Simulation summary

- LaScPd2Zn2 [#164]: r²SCAN plasma frequency 4.35 eV, rms band velocity at the Fermi level 4.35 ×10⁵ m/s, electrical resistivity times electron MFP 12.1 ×10⁻¹⁶ Ω m², minimum plasma energy ħω_p 3.53 eV, maximum plasma frequency 4.71 eV, product of resistivity and electron mean free path along the most favourable axis 10.3 ×10⁻¹⁶ Ω m²
- Ba3Si5 [#63]: r²SCAN plasma frequency 2.17 eV, rms band velocity at the Fermi level 3.37 ×10⁵ m/s, electrical resistivity times electron MFP 37.1 ×10⁻¹⁶ Ω m², minimum plasma energy ħω_p 1.99 eV, maximum plasma frequency 2.35 eV, product of resistivity and electron mean free path along the most favourable axis 32.5 ×10⁻¹⁶ Ω m²
- Ag2Ga5 [#12]: r²SCAN plasma frequency 7.62 eV, rms band velocity at the Fermi level 10.8 ×10⁵ m/s, electrical resistivity times electron MFP 9.66 ×10⁻¹⁶ Ω m², minimum plasma energy ħω_p 7.31 eV, maximum plasma frequency 7.99 eV, product of resistivity and electron mean free path along the most favourable axis 9.00 ×10⁻¹⁶ Ω m²
- Ti2Ru3Sn [#123]: r²SCAN plasma frequency 2.49 eV, rms band velocity at the Fermi level 4.01 ×10⁵ m/s, electrical resistivity times electron MFP 38.5 ×10⁻¹⁶ Ω m², minimum plasma energy ħω_p 0.91 eV, maximum plasma frequency 2.99 eV, product of resistivity and electron mean free path along the most favourable axis 27.4 ×10⁻¹⁶ Ω m²
- Ca2RhO4 [#55]: r²SCAN plasma frequency 0.78 eV, rms band velocity at the Fermi level 1.39 ×10⁵ m/s, electrical resistivity times electron MFP 117 ×10⁻¹⁶ Ω m², minimum plasma energy ħω_p 0.32 eV, maximum plasma frequency 1.05 eV, product of resistivity and electron mean free path along the most favourable axis 69.1 ×10⁻¹⁶ Ω m²
- GeTaS3 [#62]: r2SCAN+rVV10 plasma frequency 2.17 eV, rms band velocity at the Fermi level 3.69 ×10⁵ m/s, electrical resistivity times electron MFP 41.9 ×10⁻¹⁶ Ω m², minimum plasma energy ħω_p 0.49 eV, maximum plasma frequency 3.69 eV, product of resistivity and electron mean free path along the most favourable axis 15.0 ×10⁻¹⁶ Ω m²
- CaCo2Ga9 [#191]: r²SCAN plasma frequency 3.48 eV, rms band velocity at the Fermi level 7.26 ×10⁵ m/s, electrical resistivity times electron MFP 30.7 ×10⁻¹⁶ Ω m², minimum plasma energy ħω_p 3.27 eV, maximum plasma frequency 3.86 eV, product of resistivity and electron mean free path along the most favourable axis 25.3 ×10⁻¹⁶ Ω m²
- V12PdPt3 [#47]: r²SCAN plasma frequency 2.53 eV, rms band velocity at the Fermi level 1.74 ×10⁵ m/s, electrical resistivity times electron MFP 15.1 ×10⁻¹⁶ Ω m², minimum plasma energy ħω_p 2.10 eV, maximum plasma frequency 2.73 eV, product of resistivity and electron mean free path along the most favourable axis 13.4 ×10⁻¹⁶ Ω m²
- Sr2MgCu3Ge4 [#115]: r²SCAN plasma frequency 4.47 eV, rms band velocity at the Fermi level 6.48 ×10⁵ m/s, electrical resistivity times electron MFP 16.7 ×10⁻¹⁶ Ω m², minimum plasma energy ħω_p 3.32 eV, maximum plasma frequency 4.94 eV, product of resistivity and electron mean free path along the most favourable axis 13.8 ×10⁻¹⁶ Ω m²
- ZrIrPdIn [#216]: r²SCAN plasma frequency 4.63 eV, rms band velocity at the Fermi level 5.07 ×10⁵ m/s, electrical resistivity times electron MFP 12.5 ×10⁻¹⁶ Ω m²
- AgAu2 [#62]: r²SCAN plasma frequency 7.43 eV, rms band velocity at the Fermi level 11.9 ×10⁵ m/s, electrical resistivity times electron MFP 11.2 ×10⁻¹⁶ Ω m², minimum plasma energy ħω_p 6.88 eV, maximum plasma frequency 7.70 eV, product of resistivity and electron mean free path along the most favourable axis 10.6 ×10⁻¹⁶ Ω m²
- Tb2B2C3 [#65]: r²SCAN plasma frequency 3.40 eV, rms band velocity at the Fermi level 6.11 ×10⁵ m/s, electrical resistivity times electron MFP 28.4 ×10⁻¹⁶ Ω m², minimum plasma energy ħω_p 3.20 eV, maximum plasma frequency 3.49 eV, product of resistivity and electron mean free path along the most favourable axis 25.4 ×10⁻¹⁶ Ω m²
- La6Sb2PTe3 [#12]: r2SCAN+rVV10 plasma frequency 2.58 eV, rms band velocity at the Fermi level 4.43 ×10⁵ m/s, electrical resistivity times electron MFP 35.0 ×10⁻¹⁶ Ω m², minimum plasma energy ħω_p 2.31 eV, maximum plasma frequency 2.80 eV, product of resistivity and electron mean free path along the most favourable axis 29.9 ×10⁻¹⁶ Ω m²
- VMn2Fe5 [#139]: r²SCAN plasma frequency 3.66 eV, rms band velocity at the Fermi level 2.98 ×10⁵ m/s, electrical resistivity times electron MFP 13.3 ×10⁻¹⁶ Ω m², minimum plasma energy ħω_p 3.10 eV, maximum plasma frequency 3.90 eV, product of resistivity and electron mean free path along the most favourable axis 11.3 ×10⁻¹⁶ Ω m²
- Pt7SnP2 [I4/mmm]: r²SCAN plasma frequency 3.33 eV, rms band velocity at the Fermi level 5.62 ×10⁵ m/s, electrical resistivity times electron MFP 27.3 ×10⁻¹⁶ Ω m², minimum plasma energy ħω_p 3.15 eV, maximum plasma frequency 3.42 eV, product of resistivity and electron mean free path along the most favourable axis 26.6 ×10⁻¹⁶ Ω m²
- ScRuPtGa [#216]: r²SCAN plasma frequency 2.56 eV, rms band velocity at the Fermi level 6.23 ×10⁵ m/s, electrical resistivity times electron MFP 49.6 ×10⁻¹⁶ Ω m²